[HSE06] Rb3KCu2Sb2 in Pm: calculated band gap E_g = 1.83 eV